Simulation summary

NbMn3Te4 (P-43m) / PBEsol+DMFT / maximum dynamically screened moment of a d shell in the paramagnetic state 3.737 Bohr magnetons / largest equal-time local magnetic moment of any d shell 3.838 Bohr magnetons
Cr2MoNb2N5 (P1) / PET-OMat-S (machine-learned potential) / minimum optical phonon frequency ω_min at the Γ point (imaginary modes negative) 68.02 cm-1
α-V2O5 (Pmmn) / DFT-LDA / hole eff. mass (directional harmonic avg.) 2.485 mₑ
Sr3ZnO4 (Amm2) / DFT-LDA (remark: doubtful) / hole eff. mass (directional harmonic avg.) 3.643 mₑ
epsilon-titanium monoxide / DFT (PBEsol) / DOS near EF (about ±0.2 eV) 0.152 states/eV per atom / G_Hill 144.5 GPa / VRH-averaged elastic modulus E 360.3 GPa / single-crystal elastic constant C11 415.7 GPa / single-crystal elastic constant C12 142.7 GPa / single-crystal elastic constant C13 146.2 GPa
Tl2BiO5 (C2/c), -2.25% uniaxial strain along [100], other dimensions held / r2SCAN meta-GGA (remark: doubtful) / E_strain 4.268 meV atom⁻¹
Mo2IrAg2Pt3 (Pmm2), -2% uniaxial strain along [001] / r2SCAN meta-GGA / theoretical energy band gap 0.00 eV
Sc6C (P-31m) / r2SCAN meta-GGA / single-crystal elastic constant C33 131.1 GPa / single-crystal elastic constant C44 15.80 GPa / νH 0.320 / longitudinal sound velocity vl (polycrystalline) 5.536 km s⁻¹ / polycrystalline shear wave velocity 2.846 km s⁻¹ / Debye temperature from elastic wave velocities 336.9 K
FeIr8 (I4/mmm), +3% biaxial strain in the (001) plane / r2SCAN meta-GGA / theoretical energy band gap 0.00 eV
Fe8Zn (I4/mmm) / PBEsol+DMFT / maximum dynamically screened moment of a d shell in the paramagnetic state 1.996 Bohr magnetons / largest equal-time local magnetic moment of any d shell 2.457 Bohr magnetons
ordered Ti0.25Zr0.75S1.5Se0.5 (R-3m) / r²SCANh / theoretical energy band gap 0.62 eV
TiNb3Co7Cu (R3m), -4.5% uniaxial strain along [11-20] / MACE-MPA-0 (machine-learned potential) / atomic volume 12.7 Å³ per atom
W3Co2Cu3 (P-62m) / MACE-MPA-0 (machine-learned potential) / G_Hill 65.21 GPa / VRH-averaged elastic modulus E 177.9 GPa / single-crystal elastic constant C11 266.4 GPa / single-crystal elastic constant C12 175.9 GPa / single-crystal elastic constant C13 178.7 GPa / single-crystal elastic constant C33 397.5 GPa
BaMg4GeSi2 (P4/mmm) / SevenNet-0 (machine-learned potential) / E_f -0.32 eV/atom
VW3Se8 (Pmm2), -1.5% biaxial strain in the (010) plane / r²SCAN+rVV10 / DOS near EF (about ±0.4 eV) 0.286 states/eV per atom
tantalum disulfide (TaS2) (R-3m) / r²SCAN+D3(BJ) / DOS near EF (about ±0.2 eV) 0.511 states/eV per atom
TiRu2RhAl2 (P4mm) / PET-OMat-S (machine-learned potential) / single-crystal elastic constant C44 89.47 GPa / νH 0.280 / longitudinal sound velocity vl (polycrystalline) 6.371 km s⁻¹ / polycrystalline shear wave velocity 3.520 km s⁻¹ / Debye temperature from elastic wave velocities 484.9 K
BaIrSiO6 (P312) / r²SCAN+rVV10 / DOS near EF (about ±0.2 eV) 0.185 states/eV per atom / spin polarization near EF 64.88 % / largest local spin magnetic moment μ_spin 1.532 Bohr magnetons
Li2CuTaS4 (Pc) / PET-MAD-S 1.6 (machine-learned potential) / atomic volume 20.6 Å³ per atom
CoAg3Cu4 (Pmm2) / PET-OMat-S (machine-learned potential) / atomic volume 14.0 Å³ per atom
NbGe2O6 (P-31m) / mBEEF / E_f -2.07 eV/atom
gold monosulfide (AuS) (P21/c) / TM / atomic volume 19.9 Å³ per atom
HfNi2Ru4Zn (Amm2), -1.5% biaxial strain in the (001) plane / r²SCAN+rVV10 / atomic volume 13.4 Å³ per atom
ordered MgZn0.75Cd0.25LaIn (P-43m) / r2SCAN meta-GGA / bulk elastic modulus 51 GPa
Au2Ni2TeO6 (C2/m) / DFT (PBEsol) (remark: not the ground state) / average nearest-neighbor distance at the 4-coordinate Au site 2.530 angstrom
TlFeSe2 (C2/m) / HSE03 (remark: not the ground state; doubtful) / theoretical energy band gap 0.00 eV; vs observed: band gap 0.68 eV (electrical conductivity vs temperature)
C5H6N2O5 (P-1), at 3 GPa / DFT-LDA / hole eff. mass (directional harmonic avg.) 1.909 mₑ
AuInGeSe2S2 (C2), +0.8% uniaxial strain along [100] / HSE06 hybrid DFT / average electron effective mass 0.17 mₑ
Ir7Ni (Fm-3m), +3% uniaxial strain along [110] / OFR2 / magnetization M 0.27 Bohr magnetons per atom
Ta4V2FeRu (P4/mmm) / SevenNet-0 (machine-learned potential) / E_f -0.23 eV/atom
Al3Ga3S6TeSe2 (Cm), +2% biaxial strain in the (001) plane / DFT (PBEsol) / atomic volume 23.6 Å³ per atom
FeGaI6 (Cm), at 1 GPa / HSE06+D3 / theoretical energy band gap 1.86 eV